DFT results

We ran ωB97M-V//r2SCAN+rVV10 on BCl3 adsorbate on the (101) surface of α-cristobalite SiO2 with a single silanol coverage of 4.9 per nm² (molecular adsorption, coverage 0.61 nm⁻²) (remark: the same calculation in r2SCAN+rVV10 missed its lab check) and found that its adsorbate binding energy Eb (more negative = stronger binding) is -0.71 eV.